[ωB97X-D3(BJ)] gaseous W(OMe)⁻, quintet, anion of: methoxotungsten: zero point energy (ZPE) = 1.090 eV, ω_min (harmonic) = 30 cm-1, largest harmonic wavenumber = 3005 cm-1
[ωB97X-D3(BJ)] gaseous SiH2(OH)2, name: dihydroxysilane: zero point energy (ZPE) = 1.250 eV, ω_min (harmonic) = 249 cm-1, largest harmonic wavenumber = 3924 cm-1
[ωB97X-D3(BJ)] gaseous Zr(NH2)3(NMe2)⁺, doublet, cation of: triamido(dimethylamido)zirconium: zero point energy (ZPE) = 4.210 eV
[ωB97X-D3(BJ)] gaseous Te(OH)(OiPr)⁺, doublet, cation of: hydroxo(isopropoxo)tellurium: zero point energy (ZPE) = 3.034 eV
[ωB97X-D3(BJ)] gaseous ZnCl2⁺, doublet, cation of: zinc dichloride: zero point energy (ZPE) = 0.054 eV
[ωB97X-D3(BJ)] gaseous PtH⁺, singlet, cation of: platinum monohydride (remark: the ion may have a lower form): zero point energy (ZPE) = 0.155 eV, harm. freq. = 2493 cm-1
[ωB97X-D3(BJ)] gaseous InCl(OH)2, name: chlorodihydroxoindium: zero point energy (ZPE) = 0.751 eV, ω_min (harmonic) = 100 cm-1, largest harmonic wavenumber = 3892 cm-1
[ωB97X-D3(BJ)] gaseous ZnEt2(thf)⁻, doublet, in loosely held pieces, anion of: diethyl(tetrahydrofuran)zinc (remark: the ion is at best metastable): zero point energy (ZPE) = 6.695 eV
[ωB97X-D3(BJ)] gaseous BF3(NCMe)⁻, doublet, anion of: (acetonitrile)trifluoroboron: zero point energy (ZPE) = 1.571 eV
[ωB97X-D3(BJ)] gaseous Al(allyl)3⁺, doublet, rearranged, cation of: tris(allyl)aluminium: zero point energy (ZPE) = 5.731 eV
[ωB97X-D3(BJ)] gaseous Mg(NH2)2, name: diamidomagnesium: zero point energy (ZPE) = 1.315 eV, ω_min (harmonic) = 142 cm-1, largest harmonic wavenumber = 3666 cm-1
[ωB97X-D3(BJ)] gaseous Ta(NH2)2⁻, triplet, anion of: diamidotantalum: zero point energy (ZPE) = 1.253 eV, ω_min (harmonic) = 103 cm-1, largest harmonic wavenumber = 3670 cm-1
[ωB97X-D3(BJ)] gaseous HfF2⁻, doublet, anion of: hafnium difluoride: zero point energy (ZPE) = 0.068 eV
[ωB97X-D3(BJ)] gaseous ZnEt(vinyl), name: ethyl(vinyl)zinc: zero point energy (ZPE) = 2.897 eV
[ωB97X-D3(BJ)] gaseous ZrCp2Me⁻, singlet, anion of: bis(cyclopentadienyl)(methyl)zirconium (remark: a ground state's spin is unsure): zero point energy (ZPE) = 5.443 eV
[ωB97X-D3(BJ)] gaseous ZrH(NHMe)3⁻, doublet, anion of: hydridotris(methylamido)zirconium (remark: the ion is at best metastable): zero point energy (ZPE) = 4.397 eV